Formula, Symmetry, Theory, Bulk modulus [GPa]
ordered Sc0.2Al0.8N, #119, PET-OMat-S+D3(BJ) (machine-learned potential), 184
Hf6Nb2MoIn3, Cmmm, PET-OMat-S (machine-learned potential), 111